With PBEsol on r2SCAN geometries, we obtain for dissolved Cr in Ta2C (space group P-3m1) (rich limits set by the pure elements or spontaneous vacancies, ignoring other compounds) (remark: the same calculation in r2SCAN missed its lab check) an equilibrium activation energy of diffusion by Ta vacancies, from its most stable site (Ta-rich) of 8.72 eV and an equilibrium activation energy of diffusion by Ta vacancies, from its most stable site (C-rich) of 7.72 eV.
With PBEsol on r2SCAN geometries, we obtain for solute Sb atoms in Ta2N (space group P-31m, #162) (rich limits set by the pure elements or spontaneous vacancies, ignoring other compounds) (remark: the same calculation in r2SCAN missed its lab check; this route is in doubt) an equilibrium activation energy of diffusion by Ta vacancies, from its most stable site (Ta-rich) of 5.70 eV and an equilibrium activation energy of diffusion by Ta vacancies, from its most stable site (N-rich) of 4.12 eV.